First-principles data

Compound & Space group & Theory & v$_L$ (polycrystal) [km/s] & Polycrystalline shear wave velocity [km/s] & Debye temperature derived from elastic moduli [K] \\
\hline
AuAg$_3$In$_2$ intermetallic & Amm2 & PBEsol & 3.334 & 1.318 & 168.7 \\
Sc3BSn & Pm-3m & r2SCAN & 6.555 & 4.139 & 498.2 \\
RhCu2Ag2 & C2/m & HSE06 & 4.088 & 1.799 & 247.3 \\
Sr$_5$CaAg$_4$Zn$_2$ intermetallic & C2/m & PBEsol & 3.219 & 1.753 & 192.9 \\
Ga$_3$BP$_3$Sb & Amm2 & HSE06 & 6.136 & 3.685 & 448.7 \\
tin carbide Sn$_3$C$_5$ & P$\bar{4}$3m & PBEsol & 6.500 & 3.608 & 511.5 \\
cesium silver rhodium fluoride Cs$_2$AgRhF$_6$ & Fm$\bar{3}$m & PET-MAD-S 1.6+D3(BJ) (machine-learned potential) & 3.672 & 1.692 & 220.0 \\
Al$_3$BSb$_2$As$_2$ & Amm2 & SevenNet-0 (machine-learned potential) & 5.015 & 2.498 & 291.3 \\
Ca3InN & Pm-3m & SevenNet-l3i5 (machine-learned potential) & 5.174 & 2.943 & 336.5 \\
half-Heusler TiPtGe & - & PBEsol & 5.017 & 2.529 & 326.6 \\
GaAlBSbP$_2$ & C2 & MACE-MPA-0 (machine-learned potential) & 5.369 & 2.777 & 341.3 \\
Nb8Cu3Ag & I4mm & PBEsol & 4.994 & 1.951 & 260.7 \\